EAM (force field) run on Zr₄FeCu₃ in P4/mmm, #123 finished: lowest ω_opt(Γ) (< 0 if imaginary) = 78.45 cm-1
mBEEF run on InCu2Ga in P4/mmm (remark: doubtful: it includes the strain energy of another functional's geometry) finished: In₃Ga–Cu₃Ga mixing energy (Pm3̄m endmembers as reference) = 126.3 meV per atom
r2SCAN+SOC run on TaW₂MoP₄(112̄0) surface in P6̄m2, #187, slab thickness = 8.1 Å (remark: doubtful: it includes the strain energy of another functional's geometry) finished: γ_surf = 2.57 J m⁻²
LDA run on RbAuZnS2 in C2/m, Br substituting for S, 1 in 12 (remark: doubtful: the moment doesn't fit the electron count, so bands are partly filled on this k-mesh) finished: cell spin magnetic moment = 0.815 μ_B, maximum local spin moment = 0.172 μ_B